Computed values

Formula & Method & Result \\
\hline
isolated Nb adatom on W(211) & PBEsol & nearest W neighbor distance in the transition-state geometry of the most favorable hop 2.46 Å; height h at the TS of the most favorable hop, above the top atom of the clean surface 1.18 Å; Bader charge at the transition state of the lowest-barrier hop 0.36 e; unsigned Hirshfeld spin moment of the adatom in the transition state for the easiest hop 0.00 μ_B \\
isolated C adatom on the clean, W-terminated WC(0001) surface & r²SCAN+rVV10 & nearest W neighbor distance at the minimum-energy binding site 2.03 Å; height h at the preferred adsorption site, above the top atom of the clean surface 1.23 Å; Bader charge at the most stable site -1.26 e; unsigned Hirshfeld spin moment of the adatom in its ground-state adsorption site 0.00 μ_B \\